Simulation summary

Ca$_4$AsPO (I4mm)
functional: r2SCAN
remark: signs depend on the cell's orientation
piezoelectric coefficient d$_{15}$: 0.0 pC/N
piezoelectric coefficient d$_{31}$: -2.2 pC/N
piezoelectric coefficient d$_{33}$: 9.8 pC/N

Mn$_2$CrTaO$_6$ (R3)
functional: r2SCAN+U and HSE06
remark: signs depend on the cell's orientation
piezoelectric coefficient d$_{11}$: -0.1 pC/N
piezoelectric coefficient d$_{14}$: -0.1 pC/N
piezoelectric coefficient d$_{15}$: 1.1 pC/N
piezoelectric coefficient d$_{22}$: 0.1 pC/N
piezoelectric coefficient d$_{31}$: -3.1 pC/N
piezoelectric coefficient d$_{33}$: 10.0 pC/N

2H-GeSi
functional: r2SCAN
remark: signs depend on the cell's orientation
piezoelectric coefficient d$_{15}$: -0.2 pC/N
piezoelectric coefficient d$_{31}$: -0.1 pC/N
piezoelectric coefficient d$_{33}$: 0.1 pC/N

AgBS2 (P21)
functional: r2SCAN
remark: signs depend on the cell's orientation
piezoelectric coefficient d$_{14}$: -5.3 pC/N
piezoelectric coefficient d$_{16}$: -17.1 pC/N
piezoelectric coefficient d$_{21}$: -13.0 pC/N
piezoelectric coefficient d$_{22}$: 8.3 pC/N
piezoelectric coefficient d$_{23}$: -0.9 pC/N
piezoelectric coefficient d$_{25}$: -2.9 pC/N

Eu2MgSi2O7 (P-421m)
functional: PBEsol+U
remark: signs depend on the cell's orientation
piezoelectric coefficient d$_{14}$: 1.4 pC/N
piezoelectric coefficient d$_{36}$: -2.9 pC/N

LiBaAs (P$\bar{6}$m2)
functional: r2SCAN+rVV10 and r2SCAN
remark: signs depend on the cell's orientation
piezoelectric coefficient d$_{22}$: -5.2 pC/N

SrGe$_2$P$_2$ (P4$_2$mc)
functional: r2SCAN
remark: signs depend on the cell's orientation
piezoelectric coefficient d$_{15}$: -5.3 pC/N
piezoelectric coefficient d$_{31}$: -0.4 pC/N
piezoelectric coefficient d$_{33}$: 0.8 pC/N

V$_4$O$_5$(AsO$_4$)$_2$ (P1)
functional: r2SCAN and HSE06
remark: signs depend on the cell's orientation
piezoelectric coefficient d$_{21}$: 2.0 pC/N
piezoelectric coefficient d$_{22}$: -1.8 pC/N
piezoelectric coefficient d$_{23}$: -1.0 pC/N
piezoelectric coefficient d$_{24}$: 2.4 pC/N
piezoelectric coefficient d$_{25}$: -3.8 pC/N
piezoelectric coefficient d$_{26}$: -0.1 pC/N

InAs$_3$O$_9$ (Cc)
functional: r2SCAN
remark: signs depend on the cell's orientation
piezoelectric coefficient d$_{31}$: -2.5 pC/N
piezoelectric coefficient d$_{32}$: 4.6 pC/N
piezoelectric coefficient d$_{33}$: -4.5 pC/N
piezoelectric coefficient d$_{35}$: -8.0 pC/N

BaAl$_2$GeS$_6$ (P1)
functional: r2SCAN
remark: signs depend on the cell's orientation
piezoelectric coefficient d$_{31}$: -1.1 pC/N
piezoelectric coefficient d$_{32}$: -1.3 pC/N
piezoelectric coefficient d$_{33}$: 7.3 pC/N
piezoelectric coefficient d$_{34}$: 12.2 pC/N
piezoelectric coefficient d$_{35}$: -6.6 pC/N
piezoelectric coefficient d$_{36}$: 8.1 pC/N

CaAl$_2$SiO$_6$ (C2)
functional: r2SCAN
remark: signs depend on the cell's orientation
piezoelectric coefficient d$_{14}$: 1.2 pC/N
piezoelectric coefficient d$_{16}$: -1.2 pC/N
piezoelectric coefficient d$_{21}$: 0.7 pC/N
piezoelectric coefficient d$_{22}$: 0.2 pC/N
piezoelectric coefficient d$_{23}$: -0.8 pC/N
piezoelectric coefficient d$_{25}$: 0.7 pC/N

SbAsP2 (Cm)
functional: r2SCAN+rVV10 and r2SCAN
remark: signs depend on the cell's orientation
piezoelectric coefficient d$_{11}$: 8.8 pC/N
piezoelectric coefficient d$_{12}$: -1.0 pC/N
piezoelectric coefficient d$_{13}$: -3.3 pC/N
piezoelectric coefficient d$_{15}$: 33.4 pC/N
piezoelectric coefficient d$_{24}$: -3.8 pC/N
piezoelectric coefficient d$_{26}$: 1.3 pC/N

KLiN$_2$H$_4$S$_2$O$_6$ (P2$_1$)
functional: r2SCAN
remark: signs depend on the cell's orientation
piezoelectric coefficient d$_{34}$: 0.9 pC/N
piezoelectric coefficient d$_{36}$: 2.5 pC/N

α-sodium disulfide
functional: r2SCAN
remark: signs depend on the cell's orientation
piezoelectric coefficient d$_{11}$: -1.7 pC/N

AgVP$_2$Se$_6$ (P1)
functional: r2SCAN+rVV10 and HSE06
remark: signs depend on the cell's orientation
piezoelectric coefficient d$_{21}$: -2.8 pC/N
piezoelectric coefficient d$_{22}$: 2.2 pC/N
piezoelectric coefficient d$_{23}$: 0.8 pC/N
piezoelectric coefficient d$_{24}$: 1.2 pC/N
piezoelectric coefficient d$_{25}$: -1.9 pC/N
piezoelectric coefficient d$_{26}$: 0.0 pC/N

BaCu$_2$(TeO$_3$)$_2$Cl$_2$ (P2$_1$)
functional: r2SCAN and HSE06
remark: signs depend on the cell's orientation
piezoelectric coefficient d$_{34}$: -0.1 pC/N
piezoelectric coefficient d$_{36}$: -6.0 pC/N

La$_3$Mo$_2$O$_{10}$ (P1)
functional: r2SCAN+U and HSE06
remark: signs depend on the cell's orientation
piezoelectric coefficient d$_{31}$: -2.8 pC/N
piezoelectric coefficient d$_{32}$: -0.4 pC/N
piezoelectric coefficient d$_{33}$: 2.1 pC/N
piezoelectric coefficient d$_{34}$: 7.0 pC/N
piezoelectric coefficient d$_{35}$: -5.3 pC/N
piezoelectric coefficient d$_{36}$: 5.7 pC/N

Mg$_2$AlVO$_6$ (R3)
functional: r2SCAN
remark: signs depend on the cell's orientation
piezoelectric coefficient d$_{11}$: -4.0 pC/N
piezoelectric coefficient d$_{14}$: 5.2 pC/N
piezoelectric coefficient d$_{15}$: 46.9 pC/N
piezoelectric coefficient d$_{22}$: 12.9 pC/N
piezoelectric coefficient d$_{31}$: 1.8 pC/N
piezoelectric coefficient d$_{33}$: 10.6 pC/N

BaLaBiNiO$_6$ (P1)
functional: r2SCAN+U and HSE06
remark: signs depend on the cell's orientation
piezoelectric coefficient d$_{21}$: -0.2 pC/N
piezoelectric coefficient d$_{22}$: 3.5 pC/N
piezoelectric coefficient d$_{23}$: -0.7 pC/N
piezoelectric coefficient d$_{24}$: -0.8 pC/N
piezoelectric coefficient d$_{25}$: 1.4 pC/N
piezoelectric coefficient d$_{26}$: -4.4 pC/N

V$_3$Si$_2$O$_8$ (Pc)
functional: r2SCAN+U and HSE06
remark: signs depend on the cell's orientation
piezoelectric coefficient d$_{31}$: 1.1 pC/N
piezoelectric coefficient d$_{32}$: -0.3 pC/N
piezoelectric coefficient d$_{33}$: -0.7 pC/N
piezoelectric coefficient d$_{35}$: 2.1 pC/N

Cu$_2$Ga$_2$SeS$_3$ (C2)
functional: r2SCAN
remark: signs depend on the cell's orientation
piezoelectric coefficient d$_{14}$: 0.3 pC/N
piezoelectric coefficient d$_{16}$: -0.6 pC/N
piezoelectric coefficient d$_{21}$: -0.4 pC/N
piezoelectric coefficient d$_{22}$: 0.0 pC/N
piezoelectric coefficient d$_{23}$: 0.9 pC/N
piezoelectric coefficient d$_{25}$: 0.1 pC/N

SrTi2O5 (C2)
functional: r2SCAN
remark: signs depend on the cell's orientation
piezoelectric coefficient d$_{14}$: 0.1 pC/N
piezoelectric coefficient d$_{16}$: 0.7 pC/N
piezoelectric coefficient d$_{21}$: -0.5 pC/N
piezoelectric coefficient d$_{22}$: 11.7 pC/N
piezoelectric coefficient d$_{23}$: -7.5 pC/N
piezoelectric coefficient d$_{25}$: 0.8 pC/N

Ag$_2$Ga$_2$Te$_3$S (C2)
functional: r2SCAN+rVV10 and r2SCAN
remark: signs depend on the cell's orientation
piezoelectric coefficient d$_{14}$: -5.7 pC/N
piezoelectric coefficient d$_{16}$: -2.3 pC/N
piezoelectric coefficient d$_{21}$: -1.9 pC/N
piezoelectric coefficient d$_{22}$: -3.7 pC/N
piezoelectric coefficient d$_{23}$: 9.5 pC/N
piezoelectric coefficient d$_{25}$: 2.8 pC/N

PbFe3(PO4)(SO4)(OH)6 (R3m)
functional: r2SCAN+U and HSE06
remark: signs depend on the cell's orientation
piezoelectric coefficient d$_{15}$: -6.8 pC/N
piezoelectric coefficient d$_{22}$: 2.8 pC/N
piezoelectric coefficient d$_{31}$: 0.9 pC/N
piezoelectric coefficient d$_{33}$: -4.1 pC/N